Simulation summary

Calculations on black phosphorus (evaluated at temperature T = 600 K) with r2SCAN+rVV10 yield a lattice thermal conductivity of 19 W/(m K), an isotopically pure lattice thermal conductivity of 19 W/(m K), a lattice thermal conductivity in 100 nm grains of 13 W/(m K), a lattice thermal diffusivity of 9.7 mm²/s, an isochoric heat capacity of 2.00 MJ/(m³ K) and a heat capacity weighted anharmonic linewidth percent of frequency of 0.96. With r2SCAN + spin-orbit coupling, we obtain for mobile electrons in α-calcium borohydride (space group No. 70) a Seebeck coefficient at 900 K (doping 1e+18 per cm³) of -593 μV/K, a Seebeck coefficient at 900 K (doping 1e+19 per cm³) of -395 μV/K, a Seebeck coefficient at 900 K (doping 1e+20 per cm³) of -206 μV/K and a Seebeck coefficient at 900 K (doping 1e+21 per cm³) of -70 μV/K.